formula & system & theory & remark & result \\
\hline
Nb/N co-doped Hf$_{0.5}$Zr$_{0.5}$O$_2$ (antipolar o-phase, Pbca, 12.5% Nb on cation sites, 6.25% N on anion sites) & σ = 0, single SQS configuration, Hf$_{14}$Zr$_{14}$Nb$_4$O$_{60}$N$_4$ & HSE06 on r²SCAN+rVV10 geometries & not checked against measurements & energy relative to the polar orthorhombic Pca2_1 phase 0.0 meV per formula unit \\
a-InGaZnO$_4$ obtained at a quenching rate of 3 K ps⁻¹ & O atom (bonded to 1 In, 2 Ga and 1 Zn; 3.48 Å from the defect) at interstitial H (charge +1; as a hydroxyl; nearest metals Zn at 2.4 Å, Zn at 2.4 Å, In at 2.5 Å, Ga at 2.6 Å and Ga at 2.9 Å) & LAK on r²SCAN geometries & such values missed their lab check; a learned potential made the glass; includes a lasting rearrangement of the glass & ¹⁷O quadrupolar coupling constant C_Q 1.87 MHz \\
the Ca adatom on Ca-terminated I4/mmm Al4Ca(001) & ideal cut, lowest-energy termination & PBEsol & the same calculation in r2SCAN missed its lab check on pure metals' adatoms; this ideal face wouldn't be stable in equilibrium & saddle-point energy for migration relative to the initial site 0.29 eV; activation energy for diffusion (formation + migration), stoichiometric crystal at 300 °C 3.03 eV \\
α-cristobalite SiO$_2$(101) slab with single (Q3) silanols at a coverage of 4.9 nm⁻² & Ta atom (in Cl4Ta; bonded to 4 Cl, and to 2 O of the surface) of the adsorbed product of the step O-H* + TaCl5 → O-TaCl4* + HCl, adsorbate coverage of 0.61 per nm² & PBEsol ΔSCF on r²SCAN+rVV10 geometries & not checked against measurements; the product may have lower forms; less sure for a transition metal in a compound & Ta 4f7/2 binding energy shift relative to Ta bonded to 5 Cl in gas-phase TaCl$_5$ -0.81 eV \\